Computed values

h-BN (P63/mmc), N on B's site, at the measured lattice, charge +1, spin 1/2, about D3h symmetry, nucleus: B with 3 N at 1.44 to 1.45 Å, 4.41 Å from the atom with the most spin, mean of 6 alike
functional: DD-PBE0 on HSE06 geometries
a_iso(¹¹B): 0.03 MHz
b(¹¹B) (A∥ = a + 2b): 0.26 MHz
e²qQ/h for ¹¹B: 3.74 MHz
site spin magnetisation (Voronoi-cell integration): 0.000 electrons